Compound, Symmetry, Functional, Bulk modulus [GPa]
In2PSb, C2/m, DFT-PBEsol, 66